DFT results

At the r2SCAN+rVV10 level, Ti₄SeS [P4mm] shows a bulk elastic modulus of 68 GPa.